HSE06 predicts that N on O's site in amorphous InGaZnO4 of low density (5.53 g/cm³) (at an O site originally bonded to Ga at 1.87 Å, In at 2.11 Å, In at 2.24 Å, In at 2.42 Å, Fermi level at the conduction band minimum, against ½N2 and ½O2) (remark: a learned potential made the glass; not checked against measurements, and a related check on crystals missed; a single hole may be bound too weakly; one site in one model) has a defect formation energy E^f[X^q] for q = 0 of 4.89 eV.

transition-state theory on rev-vdW-DF2//r2SCAN+rVV10 predicts that the reaction O-H* + MoO2Cl2 → O-MoO2Cl* + HCl at a full inhibitor layer of acetylacetone (enol) (bound by Hacac → C5H7O2* + H*; 0.7 per nm²) on a-SiO₂ with a surface OH coverage of 4.1 per nm² (1.45 nm² periodic slab, gas held at 10 Pa) (remark: not checked against measurements; one patch of a glass that a learned potential made; the slab has a lower form; with estimated vibrations) has an Arrhenius activation energy for reaction from the adsorbed state (400 °C) of 0.66 eV, a log10(k/s⁻¹) from the adsorbed state at 400 °C of 7.4, a log10 of the reverse rate constant in s⁻¹ at 400 °C of 9.2, an Arrhenius activation energy of the gaseous product's desorption step, 400 °C of 0.34 eV, a log10(k_des/s⁻¹) of the gaseous product at 400 °C of 12.5 and a log10 of the reactive sticking coefficient at 400 °C of -4.0.

rev-vdW-DF2//r2SCAN+rVV10 predicts that SiMe2(NMe2)2 adsorbed on hydroxylated monoclinic ZrO2(-111), with 4.5 bridging OH per nm² (coverage 0.75 per nm², intact) (remark: not checked against measurements; a bond of the surface opens) has an energy of adsorption, negative when adsorption is favorable of -1.08 eV.

HISS + transition-state theory with r2SCAN prefactors gives two H sitting in one O vacancy of amorphous Ga-Zn oxide having Ga:Zn = 2:1 (mean of the values at the individual sites) (remark: a learned potential made the glass; not checked against measurements) a lg(k/s⁻¹) for the lowest-barrier H jump from metal to metal at 100 °C in charge state 0 of 1.2, a lg(k/s⁻¹) for the lowest-barrier H jump from metal to metal at 250 °C in charge state 0 of 4.6 and a lg(k/s⁻¹) for the lowest-barrier H jump from metal to metal at 400 °C in charge state 0 of 6.5.

ωB97M-V//ωB97X-D3(BJ) gives the gas-phase ligand exchange MoF6 + SiCl4 → MoClF5 + SiCl3F (remark: not checked against measurements) an activation enthalpy ΔH‡ at 298 K for the singlet pathway from isolated reactants of 116.6 kJ mol⁻¹.

DD-PBE0 on HSE06 geometries predicts that B on Ga's site next to a vacancy of Ga in wurtzite GaN (P63mc) (charge 0, spin 3/2, about C1 symmetry, nucleus: Ga with 4 N at 1.92 to 2.00 Å, 2.0 Å from the atom with the most spin) has a ⁶⁹Ga quadrupole coupling constant of 14.1 MHz and a N↑ − N↓ in the atom's Voronoi cell of -0.003 electrons.

PBEsol on r2SCAN geometries predicts that the point defect Coᵢ in TaC (tantalum(IV) carbide) (Fm3̄m, #225) (remark: not checked against measurements) has a solution energy of Co relative to bulk Co of 4.49 eV.

ωB97X-D3(BJ) predicts that the exchange reaction CuCl(g) + SiH(CH₃)₃(g) → CuH(g) + SiCl(CH₃)₃(g) has an interatomic distance R(Cu-H) of the newly created bond in the first product of 1.49 Å, a Mayer bond order of the first product's new copper–hydrogen bond of 1.02, a first product's Hirshfeld charge on copper of 0.20 e, a Si–Cl internuclear separation for the new bond in the second-listed product of 2.08 Å, a Mayer bond order between the newly bonded Si and Cl atoms in the second product of 1.09 and a Hirshfeld charge of the silicon atom in the second product of 0.39 e.

ωB97X-D3(BJ) predicts that the abstraction reaction WCl₆ + SiCl₃ → WCl₅ + SiCl₄ in the gas phase has an entropy change of the reaction at 298 K and 1 bar of 2.8 J/(mol K) and a ZPE contribution to the enthalpy of reaction of 2.0 kJ mol⁻¹.

rev-vdW-DF2 gives SiCl₄* on Si-terminated NiSi₂(111) a ΔZPE_ads of 0.02 eV, a Bader net charge Q_ads of -0.04 e, an adsorption-induced work function change at a coverage of one adsorbate per 1.15 nm² of -0.10 eV and a highest-frequency harmonic mode of the adsorbate of 594 cm⁻¹.

HSE06 on r2SCAN geometries predicts that an O atom (bonded to 1 In, 1 Ga and 1 Zn; 2.65 Å from the defect) at an O vacancy holding two H (charge +2; as one H on metal and a hydroxyl; the missing O was bonded to 2 In and 2 Zn; nearest metals Zn at 1.9 Å, In at 2.2 Å, In at 2.2 Å, Zn at 2.6 Å and Zn at 3.5 Å) in non-crystalline In–Ga–Zn oxide with [In]:[Ga]:[Zn] = 2:1:1 (remark: such values missed their lab check; a learned potential made the glass) has a ¹⁷O QCC (C_Q) of 4.93 MHz.

HSE06 predicts that the point defect Pᵢ in α-trisilicon tetranitride (using elemental reference phases for the atomic chemical potentials) (remark: a lower state may be missing; not checked against measurements) has a defect formation energy at the valence band maximum (q = -1) of 8.65 eV and a defect formation energy at the valence band maximum (q = -3) of 18.35 eV.

r2SCAN+rVV10 on rescaled rev-vdW-DF2 geometries predicts that B in place of one Mo atom 2.3 Å below the stepped Mo(321) surface (B relaxes off the site) (remark: the same calculation in rev-vdW-DF2 missed its lab check on pure metals) has a substitution energy E_sub with BH₃ gas minus 3/2 H₂ as the B reservoir and solid Mo as the Mo reservoir of 0.00 eV and an energy of segregation from the corresponding site 4.0 Å deep to this site (negative if favorable) of -1.14 eV.

r2SCAN+rVV10 gives one Sn atom on free-standing graphene with a Stone-Wales defect (remark: this method missed its lab check) an E_bind at the most favourable binding site, free-atom reference, positive when bound of 1.22 eV, a transition-state energy for penetration relative to the free atom of 5.11 eV, an energy of the Sn atom at its global minimum site, bulk Sn as reference of 2.17 eV, a transition-state energy of through-layer migration, bulk tin as reference of 8.50 eV, a ΔE at the most stable site, relative to an adatom on the defect-free sheet of -0.76 eV and an energy relative to an adatom on the pristine sheet at the transition state for passing through of 5.57 eV.

HSE06 on r2SCAN+rVV10 geometries predicts that B3-type GaN with cation-site occupancies of 25% Ca and 25% Si (zero pressure, one Ga₂₄Ca₁₂Si₁₂N₄₈ SQS) (remark: this method missed its lab check) has a theoretical E_gap (counting any defect levels) of 2.27 eV.

PBEsol on HSE06 geometries gives the model's 11 O atoms bonded to two Hf and one Zn in the amorphous HfO2 in a stack of amorphous HfO2 on amorphous InGaZn4O7 (remark: atoms' shifts narrowly missed their lab check; one small model of the interface; includes this model's interface dipole) an average initial-state binding-energy shift ΔEB of the O 1s level from its mean in the interior of the amorphous InGaZn₄O₇ of -0.84 eV, a min ΔEB(O 1s, initial state) relative to the amorphous InGaZn₄O₇ interior mean of -1.52 eV and a max. initial-state O 1s BE shift (vs. mean BE inside the a-InGaZn₄O₇) of -0.47 eV.

optB88-vdW//rev-vdW-DF2 gives SiF* + * → F* + Si* on Ir(211), with * a surface site (remark: the same calculation in rev-vdW-DF2 missed its lab check) an activation energy (Ea) relative to the adsorbed reactant state of 1.91 eV.

rev-vdW-DF2 on r2SCAN+rVV10 geometries predicts that one H2O molecule in hydrogenated amorphous silicon carbonitride (SiCN:H) with 21% H (modelled as Si46N32C26H28) (at one cell's lowest site, centred 2.05 Å from the nearest atom of the undisturbed glass, closest contact H to H 2.00 Å) (remark: not checked against measurements; the glass is a bond-switching model; for the intact gas, which may also react with the glass) has an E(host + dissolved gas) − E(host) − E(free gas) of -0.61 eV.

r2SCAN-D4//ωB97X-D3(BJ) predicts that gaseous SnMe(SiH3) (name: methyl(silyl)tin) (remark: not checked against measurements) has an IE_v of 7.88 eV, an adiabatic ionization energy (rearranged cation) of 7.08 eV, an E(neutral) − E(anion) with both at the neutral equilibrium geometry of 1.38 eV, an adiabatic electron affinity EA_ad of 1.52 eV and an anion vertical electron detachment energy (VEDE) of 1.55 eV.

r2SCAN + a Boltzmann size-effect model gives Mg₂Rh (I4/mmm, #139) ((101) single crystal, transport along [010], fully diffuse surface scattering (p = 0)) (remark: not checked against measurements; its bulk resistivity comes from a calculation that missed its lab check) a 295 K resistivity of a square nanowire, 5 nm × 5 nm cross-section of 41.5 μΩ·cm, a 295 K resistivity of a square nanowire, 10 nm × 10 nm cross-section of 24.2 μΩ·cm and a 295 K resistivity of a square nanowire, 20 nm × 20 nm cross-section of 15.4 μΩ·cm.

r2SCAN+rVV10 predicts that the reaction Zn(PEt3)2* + 2 F* → Zn vacancy + ZnF2(PEt3)2(g) at a top Zn atom (originally bonded to 4 F and 1 O) on fluorinated hexagonal wurtzite (P6_3mc) ZnO(101̄0) with 11.9 F/nm² (surface unit cell of 1.34 nm²) (remark: not checked against measurements; a state may be metastable; crowded by its periodic images; the surface is metastable, as it has a lower form) has an energy change on desorption of the etch product of 3.88 eV.

ωB97M-V with measured sublimation enthalpies and rev-vdW-DF2's formation energy of the solid predicts that the reaction 3 MoO2Cl2(g) + SiCl4(g) + 11 H2(g) → Mo3Si(s) + 10 HCl(g) + 6 H2O(g) (remark: this method missed its lab check) has a ΔHr at 298 K of -1.84 eV.

r2SCAN+rVV10 with PBEsol's Born charges and ε∞ gives Sc-doped rutile TiO₂ with 2 Sc replacing Ti and 1 O vacancy per 16 formula units (lowest-energy configuration found, relaxed to zero stress, space group P1, ideal rutile axes with a ≤ b, single domain at 0 K and constant strain) (remark: this method missed its lab check; the rutile cell can't hold a distortion that may lower it; a very soft mode makes the permittivity uncertain along one axis; the cell is polar, so this may be a frozen ferroelectric's response; undoped rutile TiO2 comes out much too soft) an average static dielectric constant of 151, an εa(0) of 67.7, a static εr along b of 68.9 and a static dielectric tensor component εcc of 317.

PBEsol on r2SCAN+rVV10 geometries gives the short-circuited Pt/BaTiO₃/Pt heterostructure (tetragonal P4mm film, all layers (001)-oriented) (16 cation-containing layers, TiO₂/BaO lower/upper terminations, face-centred cubic Pt strained into registry with the film, atomically abrupt, monodomain, after spontaneous down-to-up polarization reversal) (remark: not checked against measurements; a band edge may be pinned at the Fermi level) an E⊥ in the film (normal to the film plane, negative if opposing P) of 1.9 MV/cm.